| Formula | Symmetry | Case | Functional | Result |
|---|---|---|---|---|
| 4H-SiC | - | Ga_Si-Ga_Si complex, 4H polytype, charge -1, spin 1/2, on the hexagonal site of Si and the hexagonal site of Si, about Cs symmetry, nucleus: C with 4 Si at 1.87 to 1.89 Å, 2.99 Å from the atom with the most spin, mean of 2 alike | PBEsol on HSE06 geometries | ¹³C Fermi contact term a 1.62 MHz; b(¹³C) (where A∥ = a + 2b) 2.90 MHz; site spin magnetisation (Voronoi-cell integration) 0.026 electrons |
| C | Fd-3m | Be_C-Al_C complex, charge +1, spin 1, about C3v symmetry, nucleus: C with 4 C at 1.53 to 1.55 Å, 2.42 Å from the atom with the most spin, mean of 3 alike | HSE06 | ¹³C Fermi contact term a 6.73 MHz; b(¹³C) (where A∥ = a + 2b) 2.08 MHz; site spin magnetisation (Voronoi-cell integration) 0.028 electrons; s contribution to the site's PAW-sphere spin magnetisation 0.002 electrons; Np↑ − Np↓ in the atom's PAW sphere 0.021 electrons |